r²SCAN predicts that gold copper gallium oxide (AuCuGa$_2$O$_4$) in P$\bar{6}$m2 has a volume of 11.5 Å3/atom.